Calculated properties

Within the Boltzmann equation for a metal (r²SCAN, scaled by Ziman's formula, with PBEsol's spin-orbit correction), Y3Te4 (No. 55) is found to have a Ziman resistivity ρe-ph at T = 77 K (r²SCAN plus SOC correction, if any) of 10.81 μΩ-cm.
Within the Boltzmann equation for a metal (r²SCAN, scaled by Ziman's formula, with PBEsol's spin-orbit correction), Th3Si2 (No. 127) is found to have a Ziman resistivity ρe-ph at T = 77 K (r²SCAN plus SOC correction, if any) of 13.04 μΩ-cm.
Within the Boltzmann equation for a metal (r²SCAN, scaled by Ziman's formula, with PBEsol's spin-orbit correction), Y2SbTe (P4/mmm) is found to have a Ziman resistivity ρe-ph at T = 77 K (r²SCAN plus SOC correction, if any) of 4.40 μΩ-cm.
Within the Boltzmann equation for a metal (r²SCAN, scaled by Ziman's formula, with PBEsol's spin-orbit correction), SrIrIn4 (Pmma) is found to have a Ziman resistivity ρe-ph at T = 77 K (r²SCAN plus SOC correction, if any) of 5.59 μΩ-cm.
Ta2BC (No. 166) (spin-orbit: if heavy) was studied in the Boltzmann equation for a metal (r²SCAN, scaled by Ziman's formula, with PBEsol's spin-orbit correction), where its Ziman resistivity ρe-ph at T = 77 K (r²SCAN plus SOC correction, if any) equals 2.82 μΩ-cm.
Zr6OsSb2 (No. 189) was studied in the Boltzmann equation for a metal (r²SCAN, scaled by Ziman's formula, with PBEsol's spin-orbit correction), where its Ziman resistivity ρe-ph at T = 77 K (r²SCAN plus SOC correction, if any) equals 35.32 μΩ-cm.
Within the Boltzmann equation for a metal (r²SCAN, scaled by Ziman's formula, with PBEsol's spin-orbit correction), Ta2C (tantalum hemicarbide) (No. 162) is found to have a Ziman resistivity ρe-ph at T = 77 K (r²SCAN plus SOC correction, if any) of 5.98 μΩ-cm.
Within the Boltzmann equation for a metal (r²SCAN, scaled by Ziman's formula, with PBEsol's spin-orbit correction), HfVP (No. 62) is found to have a Ziman resistivity ρe-ph at T = 77 K (r²SCAN plus SOC correction, if any) of 4.59 μΩ-cm.
Within the Boltzmann equation for a metal (r²SCAN, scaled by Ziman's formula, with PBEsol's spin-orbit correction), YThN2 (No. 123) is found to have a Ziman resistivity ρe-ph at T = 77 K (r²SCAN plus SOC correction, if any) of 1.01 μΩ-cm.
Within the Boltzmann equation for a metal (r²SCAN, scaled by Ziman's formula, with PBEsol's spin-orbit correction), SrTa2Ir2 (No. 139) is found to have a Ziman resistivity ρe-ph at T = 77 K (r²SCAN plus SOC correction, if any) of 3.92 μΩ-cm.
LiPt7 (No. 225) was studied in the Boltzmann equation for a metal (r²SCAN, scaled by Ziman's formula, with PBEsol's spin-orbit correction), where its Ziman resistivity ρe-ph at T = 77 K (r²SCAN plus SOC correction, if any) equals 3.00 μΩ-cm.
Within the Boltzmann equation for a metal (r²SCAN, scaled by Ziman's formula, with PBEsol's spin-orbit correction), Sc3Hf2N4 (No. 12) is found to have a Ziman resistivity ρe-ph at T = 77 K (r²SCAN plus SOC correction, if any) of 4.89 μΩ-cm.